Calculated properties

Task: estimate the HSE06 with spin-orbit coupling where it matters, at 300 K result for Ag2InGaSe4 (I-4).
Answer: HSE06 electron DOS mass 0.11 m_0

Q: What does HSE06 with spin-orbit coupling where it matters, at 300 K give for ZnHfN2 (P3m1)?
A: The HSE06 electron DOS mass is 3.95 m_0.

Task: estimate the HSE06 with spin-orbit coupling where it matters, at 300 K result for defect chalcopyrite ZnGa2S4.
Answer: HSE06 electron DOS mass 0.24 m_0

Task: estimate the HSE06 with spin-orbit coupling where it matters, at 300 K result for MgSnN2 (Pna21).
Answer: HSE06 electron DOS mass 0.20 m_0